Co8Si (I4/mmm), Fe-for-Co substitution (Fe(Co)) (next to 11 Co and 1 Si), sublattice concentration 1/24 | r2SCAN | substitutional energy -0.03 eV